Calculated properties

r2SCAN predicts that hollandite KIr4O8 in C2/m (remark: metallic, and in good metals electrons carry most of the heat) has a bulk modulus divided by modulus of rigidity of 3.94, a longitudinal acoustic velocity of 4.55 km/s, a shear-wave speed cs of 1.98 km/s, an average sound velocity of 2.24 km/s, a Debye temperature θD of 287 K and a glass limit of κ_lat of 0.88 W/m·K. r2SCAN predicts that hexagonal Sr2PdCuAs2 in P-6m2, hexagonal (remark: metallic, and in good metals electrons carry most of the heat) has a bulk modulus divided by modulus of rigidity of 1.79, a longitudinal acoustic velocity of 4.46 km/s, a shear-wave speed cs of 2.52 km/s, an average sound velocity of 2.80 km/s, a Debye temperature θD of 293 K and a glass limit of κ_lat of 0.65 W/m·K.